Calculated properties

PET-OMAD-S (machine-learned potential) run on InGaAl₄As₆ in Cm, No. 8 finished: energy of mixing from InAl2As3 and GaAl2As3 in the Imm2 structure = 2.774 meV/atom